At the ωB97M-V/SMD//B3LYP-D4 level, the intermediate in the aqueous cleavage of the Ge-H bond of GeH(SiH3)F-H (a cluster model of SiGe) by water (3 further explicit waters, in pure water, associative path; at this point: adduct) shows a bond order (Wiberg) of the Ge–H linkage to the departing fragment of 0.94, an IAO charge on the central Ge atom of 0.67 e, an intrinsic atomic orbital (IAO) charge of the departing hydrogen of -0.09 e and a Wiberg bond index of the newly formed Ge–O bond of 0.20. According to PBE0-D3(BJ)//ωB97X-D3(BJ), the homogeneous gas reaction in which Rh(CH₂CHCH₂)₃ and BH₃ swap ligands to yield RhH(CH₂CHCH₂)₂ and BH₂CH₂CHCH₂ (remark: not checked against measurements; a lower saddle may exist) has a relative enthalpy ΔH of the singlet TS in step 1 of 2 at 298 K (separated reactants as zero) of -1.9 kJ mol⁻¹.